DFT results

Cs2BiCl6 (Fm-3m)
functional: r2SCAN+rVV10
formation energy: -1.68 eV per atom

PdGeF6 (R-3)
functional: DFT-r2SCAN
net magnetic moment: 0.00 μB per atom

RbZn2(BO3)Br2 (R32)
functional: DFT-r2SCAN
net magnetic moment: 0.00 μB per atom

MnBO3 (C2/c)
functional: r2SCAN+U
largest atomic moment: 3.41 μB
magnetisation: 1.02 T
lead of parallel spins over the best other order: 8 meV per magnetic atom

LiS·H2O (C2/m)
functional: DFT-r2SCAN
net magnetic moment: 0.00 μB per atom

Y2InAs (Cmcm)
functional: DFT-r2SCAN
net magnetic moment: 0.00 μB per atom

CrVI6 (P-31m)
functional: r2SCAN+rVV10
density: 5.08 g/cm³
energy above competing phases: 32 meV/atom
cohesive energy: 2.82 eV/atom

AgIrO2 (R-3m)
functional: vdW-DF3-opt2
formation energy: -0.46 eV per atom